According to r2SCAN, Ag₁₂GaSn₃ (space group No. 123) has an absorption cross section per particle volume (C_abs/V) for a small sphere immersed in water, 400 to 700 nm of 21 μm²/μm³ and an absorption cross section per particle volume (C_abs/V) for a small sphere immersed in water, 700 to 1350 nm of 1.7 μm²/μm³.
At the r2SCAN level, SrPdGe2Si (space group I4mm) shows a wavelength of the dip in reflectivity of 500 nm and a reflectance R(λ_dip) of 43 %.
According to r2SCAN, palladium diantimonide (space group No. 58) has an elastic constant C44 of 28.6 GPa, an elastic constant C55 of 44.3 GPa and an elastic constant C66 of 49.7 GPa.
At the r2SCAN shifted to the HSE06 gap + spin-orbit coupling level, CsRbPbCl₄ (space group No. 107) shows a calculated blueshift of the absorption onset from the bandgap of 0.00 eV, a direct optical absorption onset E_onset at 10 μm⁻¹ of 3.79 eV, a 589 nm absorption coefficient due to k-conserving transitions of 0.00 per μm and an ideal PCE at 0.5 μm absorber thickness (direct transitions only) of 13.9 %.
According to r2SCAN, Co₂CrS₄ (space group No. 74) has an EFG V_zz (Cr) of 1.31 ×10²¹ V/m², a (V_xx − V_yy)/V_zz at the Cr site of 0.58, a modulus of the chromium nuclear quadrupole coupling e²Qq/h of 4.74 MHz and a frequency of the uppermost Cr NQR line of 2.50 MHz.
According to HSE06, CeCr₆S₈ (space group No. 148) has a calculated energy gap of 0.55 eV.
According to r2SCAN shifted to the HSE06 gap, K3Ta(O2)4 (space group I-42m) has a long-wavelength index of refraction of 1.67, an electronic part of the relative permittivity (ε_el) of 2.78, a real part of the complex refractive index at 589 nm of 1.68, an optical anisotropy Δn in the long-wavelength limit of 0.105, a birefringence Δn at 589 nm of 0.109 and an Abbe number of 55.
At the r2SCAN level, Fe₂Rh₃Zn (space group No. 123) shows an absorption cross section per particle volume (C_abs/V) for a small sphere immersed in water, 400 to 700 nm of 9.8 μm²/μm³ and an absorption cross section per particle volume (C_abs/V) for a small sphere immersed in water, 700 to 1350 nm of 3.6 μm²/μm³.
At the r2SCAN level, Ba₅RhAu₂ (space group No. 15) shows a maximum ρλ over the transport axes of 54.3 ×10⁻¹⁶ Ω m².
According to r2SCAN, Sc₂Pt₉Ag (space group No. 123) has a mean Bader atomic volume of scandium of 9.0 Å³, a mean Bader atomic volume of platinum of 17.4 Å³ and a mean Bader atomic volume of silver of 13.7 Å³.
At the r2SCAN+rVV10 level, MnZr₄Te₈ (space group No. 12) shows a Mn-projected spin moment magnitude from a calculation with spin-orbit coupling of 4.17 μB.
At the r2SCAN+rVV10 shifted to the HSE06 gap level, C₆H₈Br₂Cl₄N₄Pd (space group No. 15) shows a long-wavelength index of refraction of 1.76, an electronic part of the relative permittivity (ε_el) of 3.11, a real part of the complex refractive index at 589 nm of 1.80, an optical anisotropy Δn in the long-wavelength limit of 0.219, a birefringence Δn at 589 nm of 0.246 and an Abbe number of 27.
At the r2SCAN level, AlB2-type manganese diboride shows a Mn 3d electron count per atom (filled states) of 5.6, a Mn 3d-band center vs. E_F (occupied states) of -3.56 eV, a B 2p electron count per atom (filled states) of 2.7 and a B 2p-band center vs. E_F (occupied states) of -6.22 eV.
According to r2SCAN, ZrPdZn (space group No. 194) has an absorption cross section per particle volume (C_abs/V) for a small sphere immersed in water, 400 to 700 nm of 14 μm²/μm³ and an absorption cross section per particle volume (C_abs/V) for a small sphere immersed in water, 700 to 1350 nm of 5.2 μm²/μm³.
According to r2SCAN, YNi₃Cu₂ (space group No. 191) has a mean Bader atomic volume of yttrium of 14.4 Å³, a mean Bader atomic volume of nickel of 13.9 Å³ and a mean Bader atomic volume of copper of 12.8 Å³.
At the r2SCAN+rVV10 shifted to the HSE06 gap level, HgCdTe₂ (space group No. 31) shows a long-wavelength index of refraction of 3.02, an electronic part of the relative permittivity (ε_el) of 9.15, a real part of the complex refractive index at 589 nm of 3.21, an optical anisotropy Δn in the long-wavelength limit of 0.036, a birefringence Δn at 589 nm of 0.029 and a direct optical absorption onset E_onset at 1 μm⁻¹ of 0.79 eV.
According to r2SCAN, AgSeS (space group No. 10) has a reflectance at 450 nm of 15 %, a reflectance at 550 nm of 11 %, a reflectance at 633 nm of 22 % and a reflectance at 650 nm of 29 %.
At the r2SCAN+rVV10 level, 119Sn Mössbauer spectroscopy of MnNpSn₂S₅ (space group No. 36) shows a site-averaged isomer shift δ_IS (CaSnO₃ or SnO₂ reference) of 3.55 mm/s.
According to r2SCAN + spin-orbit coupling, BaF₄ (space group No. 166) has a spin splitting of the valence band of 0.00 meV, an α (VB spin splitting) of 0.00 eV Å, a spin splitting of the conduction band of 0.00 meV and a spin-splitting coefficient α_CB of 0.00 eV Å.
At the r2SCAN+U level, TiTa₃O₆ (space group No. 148) shows a ratio of bulk modulus to shear modulus of 2.05, a v_l of 5.68 km s⁻¹, a transverse speed of sound of 3.09 km s⁻¹, a Debye sound velocity v_D of 3.44 km s⁻¹, a T_Debye of 436 K and a lower limit of lattice thermal conductivity of 1.2 W/m-K.
At the r2SCAN level, Ce2CoRu3 (space group R-3m) shows a maximum ρλ over the transport axes of 15.5 ×10⁻¹⁶ Ω m² and a current spin polarisation P of 15 %.
At the r2SCAN level, CoNi₉Pt₂ (space group No. 123) shows a N_3d(E_F) of Co in states/(eV·Co atom) of 0.99, a N_3d(E_F) of Ni in states/(eV·Ni atom) of 1.23 and a N_5d(E_F) of Pt in states/(eV·Pt atom) of 0.48.
At the r2SCAN level, Ca₃Hf₃TaN₈ (space group No. 166) shows a mean Bader atomic volume of calcium of 11.9 Å³, a mean Bader atomic volume of hafnium of 10.7 Å³, a mean Bader atomic volume of tantalum of 9.8 Å³ and a mean Bader atomic volume of nitrogen of 15.7 Å³.
At the r2SCAN+rVV10 level, AgInSnSe₃ (space group No. 63) shows an EFG V_zz (Sn) of 14.4 ×10²¹ V/m² and a (V_xx − V_yy)/V_zz at the Sn site of 0.95.